With r2SCAN with HSE06 band edges, we obtain for a Ti-on-Ta substitution (TiTa) in double perovskite InO₆Sr₂Ta (remark: further charges may be stable) a no. of unpaired electrons for defect charge +1 of 0.00, a no. of unpaired electrons for defect charge 0 of 1, a no. of unpaired electrons for defect charge -1 of 0.00 and a no. of unpaired electrons for defect charge -2 of 1.
With HSE06, we obtain for a F-on-O substitution (FO) in epsilon-bismuth oxide (4c lattice site at (0.25, 0.25, 0.49) in reduced coordinates) (remark: further charges may be stable) an E(+/-) - E_VBM of 3.18 eV and an E_CBM - E(+/-) of 0.09 eV.
Calculations on a vacancy on the O sublattice (VO) in F₂Ge₂Ho₃LiO₈ [C2/c] (Wyckoff position 8f (0.23, 0.41, 0.67)) with DD-RSH-CAM (remark: further charges may be stable; 4f levels left out) yield an E(2+/0) - E_VBM of 4.34 eV and an E_CBM - E(2+/0) of 3.75 eV.
Calculations on the (10-10) surface of SrAs [P-62m] (ending in Sr over 2 As, Sr and Sr2As2, from the bulk band edges) with r2SCAN+rVV10 yield an electron affinity χ of 2.78 eV.
With r2SCAN, we obtain for the (-122) surface of SrAg2BiF8 [P-1] (ending in SrAg2BiF8 over SrAg2BiF8) a work function φ of 5.96 eV.
With DD-RSH-CAM, we obtain for Al on Ge's site in AgCuHgGeS4 [I-4] an E(0/-) - E_VBM of 0.73 eV and an E_CBM - E(0/-) of 0.61 eV.
Calculations on a Nb-on-Zr substitution (NbZr) in K2NiF4-type Ba₂O₄Zr with DD-RSH-CAM yield an E(+/0) - E_VBM of 4.44 eV and an E_CBM - E(+/0) of 1.50 eV.
Calculations on a Pm-on-Sr substitution (PmSr) in Ga₂O₈Si₂Sr feldspar (at the defect's most favorable μ limit) with r2SCAN with HSE06 band edges yield an E_form at the VBM (q = +1) of -3.18 eV and an E_form at the VBM (q = -1) of 6.44 eV.
Calculations on the (100) surface of BaCaGa4O8 [Imm2] (ending in O over Ga2O2, from the bulk band edges) with r2SCAN yield an ionization potential of 7.04 eV.
With r2SCAN, we obtain for the (001) surface of PrPtAl [Pnma] (ending in Pr over Pt) a mean in-plane tensile surface stress of 2.8 N/m.
Calculations on AlGaO₄Zn (0 0 1) [Imma] (top layer a half layer of Zn, then Al₂O₄, from the bulk band edges) with r2SCAN yield an electron affinity χ of 2.85 eV.
Calculations on the F–H complex (F_{O}–Hᵢ) in rutile tin dioxide [P4₂/mnm] with HSE06 yield a spin magnetic moment in the +2 charge state of 0 Bohr magnetons.
Calculations on C₄Cr₄Y (0 0 1) [I4/m] (top layer C4Cr4Y, then C4Cr4Y) with r2SCAN yield a specific surface energy of 2.31 J m⁻².
With r2SCAN, we obtain for Ag₂GeS₃ (0 1 0) [Cc] (top layer S, then GeS, from the bulk band edges) an ionization potential of 5.64 eV.
With r2SCAN, we obtain for CuO₆Ru₂ (1 0 1) [P4₂/mnm] (top layer O, then RuO) a local magnetic moment of the topmost Ru atoms of 0.53 Bohr magnetons and a local magnetic moment of the topmost Cu atoms of 0.29 Bohr magnetons.
With r2SCAN, we obtain for the (0001) surface of ErOs2 [P63/mmc] (ending in Os over Er) a work function φ of 3.18 eV.
With r2SCAN with HSE06 band edges, we obtain for a N-on-O substitution (NO) in GaIn₇O₁₂ [C2/c] (Wyckoff position 8f (0.1, 0.13, 0.74)) a no. of unpaired electrons for defect charge +3 of 2, a no. of unpaired electrons for defect charge +2 of 1, a no. of unpaired electrons for defect charge +1 of 0.00, a no. of unpaired electrons for defect charge 0 of 1 and a no. of unpaired electrons for defect charge -1 of 0.00.
With r2SCAN+rVV10, we obtain for Ga₃InSb₄ (1 0 0) [P4̄3m] (top layer a half layer of Ga, then 2 Sb, from the bulk band edges) an ionization potential of 4.49 eV.
Calculations on the (100) surface of Ag2SbBS4 [Pmn21] (ending in half a plane of Ag over S, SbBS2, S, 2 Ag and S) with r2SCAN yield a vertical relaxation of surface silver (negative towards the centre of the slab) of -1.10 Å.
Calculations on As₆BaPt₄ (0 0 1) [C2/c] (top layer a half layer of BaPt₂, then As) with r2SCAN yield a specific surface energy of 1.46 J m⁻².
Calculations on fcc aluminum (1 1 1) (top layer Al, then Al) with r2SCAN yield a vertical relaxation of surface aluminum (negative towards the centre of the slab) of 0.01 Å.
Calculations on a vacancy on the Ba sublattice (VBa) in Ba₂Sn [Pnma] (Wyckoff position 4c at (0.02, 0.25, 0.18), growth conditions giving the defect its lowest formation energy) with r2SCAN with HSE06 band edges yield an E_form at the VBM (q = +2) of 2.23 eV, an E_form at the VBM (q = 0) of 1.73 eV, an E_form at the VBM (q = -1) of 1.74 eV and an E_form at the VBM (q = -2) of 1.76 eV.
Calculations on a S self-interstitial (Sᵢ) in Cd₃S₄Zn [P4̄3m] with r2SCAN with HSE06 band edges yield a no. of unpaired electrons for defect charge +1 of 1 and a no. of unpaired electrons for defect charge 0 of 0.00.
With r2SCAN, we obtain for the (010) surface of Mg2Rh3Zn [Cmmm] (ending in MgRh over RhZn) a mean in-plane tensile surface stress of 1.5 N/m.
With r2SCAN, we obtain for Ge₂Pd₂Th [I4/mmm] a theoretical E_g (with SOC) of 0.00 eV.
With r2SCAN+rVV10 with HSE06 band edges, we obtain for a Cl-on-Se substitution (ClSe) in lanthanum diselenide (LaSe₂) [P2₁/c] (Wyckoff position 4e at (0.13, 0.74, 0.13)) (remark: further charges may be stable) an E(+/0) - E_VBM of 0.67 eV and an E_CBM - E(+/0) of 0.01 eV.
With HSE06, we obtain for Hf on Y's site next to a vacancy of O in cubic Y2O3 [Ia-3] a spin magnetic moment in the +3 charge state of 0 Bohr magnetons, a spin magnetic moment in the +2 charge state of 1 Bohr magnetons, a spin magnetic moment in the +1 charge state of 0 Bohr magnetons, a spin magnetic moment in the 0 charge state of 1 Bohr magnetons, a spin magnetic moment in the -1 charge state of 0 Bohr magnetons and a spin magnetic moment in the -2 charge state of 1 Bohr magnetons.
Calculations on Nb₆O (0 1 0) [C2/m] (top layer a half layer of Nb₂O, then 2 Nb) with r2SCAN yield a work function φ of 3.58 eV.
Calculations on a dilute Ca solute in orthorhombic Ag₃Sn with r2SCAN (remark: it replaces Ag) yield an enthalpy of dissolution per solute atom at saturation of 0.84 eV and a volume change of 13.3 Å³ per solute atom.
Calculations on an In-vacancy complex (InSi–VSi) in diamond cubic silicon with HSE06 yield a spin magnetic moment in the +1 charge state of 0 Bohr magnetons, a spin magnetic moment in the 0 charge state of 1 Bohr magnetons, a spin magnetic moment in the -1 charge state of 2 Bohr magnetons and a spin magnetic moment in the -2 charge state of 1 Bohr magnetons.
With r2SCAN+rVV10, we obtain for Br₆CaNp [C2/m] a magnitude of m_s(Np) with SOC of 2.81 Bohr magnetons.
Calculations on La₃O₆Rh [R3̄] with r2SCAN yield a cell volume per atom of 15.5 Å³ per atom.